According to DFT (r2SCAN), the 10 O atoms (those within 4 Å of the defect) at an O vacancy (charge +2; the missing O was bonded to 3 In; nearest metals In at 2.4 Å, In at 2.6 Å, In at 2.9 Å, Zn at 3.1 Å and In at 4.0 Å) in amorphous InGaZnO4 of low density (4.75 g/cm³) (remark: not checked against measurements; a learned potential made the glass; without the cell's charged background, about 0.2 eV higher per unit of positive charge) has an initial-state contribution to the mean oxygen 1s binding-energy shift from the same atoms in the absence of the defect of 0.33 eV.